Calculated properties

Task: estimate the PBE result for a neutral Ge interstitial in SiGe in P3m1 (under +1.5% of biaxial strain in the (0001) plane ({111} on the underlying cubic axes), 24-atom cell, Ge-rich) (remark: doubtful: it includes the strain energy of another functional's geometry).
Answer: formation energy 3.4 eV

Q: What does PBEsol give for orthorhombic LaSbO4 in Pbcn?
A: The volume is 15 Å³ per atom.

Q: What does WC give for a boron substitutional on nitrogen (next to 4 Nb and 2 Ta) in orthorhombic NbTaN2 in Imm2 (x_B = 25%)?
A: The density of states within about 0.4 eV of the Fermi level is 0.545 states/eV per atom.

Q: What does MACE-MPA-0 (machine-learned potential) give for trigonal Zn3STe2 in P3m1?
A: The elastic constant C44 is 15.92 GPa.

Task: estimate the PBE+D3+SOC result for a slab cut parallel to the (10-10) plane of MgTe (ca. 12 Å thick, outermost tellurium exchanged for sulfur).
Answer: electron affinity 3.2 eV

Q: What does r2SCAN give for an indium substitutional on silicon (next to 1 Ge, 4 Si and 5 W) in orthorhombic W3GeSi5 in Fmm2 (x_In = 6.67%) (remark: doubtful)?
A: The density of states within about 0.4 eV of the Fermi level is 0.167 states/eV per atom.

Task: estimate the PBEsol result for monoclinic Al5In2AsP6 in Cm (remark: doubtful).
Answer: electron effective mass 0.33 electron masses

Task: estimate the PBEsol result for the orthorhombic Pb3GeSn2(010) surface in Imm2 (13.9 Å thick film).
Answer: surface energy 0.5 J/m²

Task: estimate the PBEsol result for an arsenic substitutional on silicon (site 4 of 4) in monoclinic IrNi3Si4 in Pm (1-in-16 replacement).
Answer: lattice constant a 5.211 Å, lattice constant b 3.357 Å, lattice constant c 5.754 Å, mean distance from the doped site to its 8 nearest neighbours 2.490 Å and change in volume per atom 0.827 %

Task: estimate the r²SCANh result for rhombohedral NaNCO in R3m.
Answer: calculated widest gap near the Fermi level 5.766 eV and calculated gap between filled and empty levels 5.766 eV

Q: What does PET-MAD-S 1.6+D3(BJ) (machine-learned potential) give for trigonal SeS3 in P3121?
A: The volume is 26 Å³ per atom.

Q: What does rev-vdW-DF2 give for rhombohedral AlMg in R-3m?
A: The elastic constant C33 is 94.31 GPa, the elastic constant C44 is 26.70 GPa, the Poisson's ratio (Hill average) is 0.284, the longitudinal speed of sound in a polycrystal is 6.081 km/s, the transverse speed of sound in a polycrystal is 3.338 km/s and the elastic Debye temperature is 408.1 K.

Q: What does PBE give for the rhombohedral TiSiC2(11-20) surface in R3m (8.0 Å thick film)?
A: The electron affinity is 3.6 eV.

Task: estimate the PBEsol result for trigonal Cu3MgS2Se2 in P3m1.
Answer: density of states within about 0.4 eV of the Fermi level 0.582 states/eV per atom

Task: estimate the LDA result for cubic BiRb3 in Fm-3m.
Answer: volume 41 Å³ per atom

Task: estimate the PBEsol result for the cubic TiH2(110) surface (10.8 Å thick film).
Answer: surface energy 1.9 J/m²

Task: estimate the PBEsol result for a slab cut parallel to the (100) plane of NbSiAs (ca. 10 Å thick, outermost arsenic exchanged for germanium).
Answer: mean distance to the nearest neighbour 2.566 Å, height between the outermost atoms 8.717 Å and distance from a replaced site to the nearest atom of the rest of the film 2.670 Å

Task: estimate the r2SCAN result for a neutral missing oxygen atom (site 2 of 4) in orthorhombic Zn2MgO3 in Pmm2 (simulation box of 24 atoms).
Answer: mean outward shift of the defect site's first shell of neighbours -0.137 Å and largest shift of a host atom 0.275 Å

Task: estimate the revPBE+D3(BJ) result for a nitrogen substitutional on oxygen (next to 1 Cd and 3 In) in cubic In4ZnCdO8 in F-43m (x_N = 12.5%).
Answer: net spin moment of the cell 1 μB and largest spin moment on one atom 0.503 μB

Q: What does HSE06@PBE give for the (001) surface of K4NaCl5 in I4/m (12.3 Å film)?
A: The calculated smallest direct gap is 6.274 eV.

Task: estimate the HSEsol result for HgMg2ZnS2Te2 in P1 (remark: doubtful: it includes the strain energy of another functional's geometry).
Answer: energy of mixing from HgZn3S2Te2 and HgMg3S2Te2 in the Cm structure 28.23 meV/atom

Task: estimate the MACE-MPA-0 (machine-learned potential) result for tetragonal PbHfSr2O6 in P4/mmm.
Answer: formation energy -2.6 eV per atom

Task: estimate the LDA result for triclinic Al2B12CN13 in P1 (dopants on nearby sites) (remark: doubtful: it includes the strain energy of another functional's geometry).
Answer: interaction energy of the pair (negative for attraction) -1.411 eV

Q: What does PBE+D3(BJ) give for a neutral missing sulfur atom (site 3 of 3) in trigonal SnTiS3Se in P3m1 (simulation box of 24 atoms)?
A: The mean outward shift of the defect site's first shell of neighbours is 0.281 Å and the largest shift of a host atom is 0.286 Å.

Task: estimate the HSE06@PBE result for an ultrathin sheet of GaSe.
Answer: calculated band gap 3.0 eV

Task: estimate the PBEsol result for zircon (ZrSiO4).
Answer: calculated smallest direct gap 4.996 eV

Task: estimate the PBE result for orthorhombic SnCu3 in Pmmn.
Answer: density of states within about 0.2 eV of the Fermi level 0.274 states/eV per atom

Q: What does PBE give for rhombohedral SnFe4Si3 in R3?
A: The density of states within about 0.4 eV of the Fermi level is 0.812 states/eV per atom, the spin polarisation near the Fermi level is -52.89 % and the largest spin moment on one atom is 1.496 μB.

Task: estimate the LAK result for a nitrogen substitutional on carbon (site 8 of 8) in rhombohedral SiC4 in R3m (1-in-32 replacement) (remark: doubtful: it includes the strain energy of another functional's geometry).
Answer: substitution energy -0.4 eV

Q: What does LDA give for Ta substituting for Ti in TiWO5 in Pmc21 (1 in 4)?
A: The calculated widest gap near the Fermi level is 2.144 eV and the calculated gap between filled and empty levels is 0.000 eV.

Q: What does r2SCAN give for Si4Sn3Ge in P-43m?
A: The longitudinal speed of sound in a polycrystal is 5.419 km/s, the transverse speed of sound in a polycrystal is 3.237 km/s and the elastic Debye temperature is 361.4 K.

Q: What does r2SCAN give for a sulfur substitutional on phosphorus in tetragonal InPd5P in P4/mmm (1-in-4 replacement)?
A: The density of states within about 0.4 eV of the Fermi level is 0.247 states/eV per atom.